With r²SCAN, we obtain for interstitial O in amorphous In-Ga oxide (In:Ga = 1:5) (at a site where it rests at charge 0 as a peroxide ion, with O bonded to Ga at 1.99 Å, Ga at 2.07 Å, and O bonded to Ga at 1.88 Å, Ga at 2.34 Å, Fermi level at the conduction band minimum, against ½O2) (remark: a learned potential made the glass; not checked against measurements, and a related check on crystals missed; a single hole may be bound too weakly; one site in one model; a lower form of another sort isn't counted) a formation energy in charge state -1 of -0.74 eV.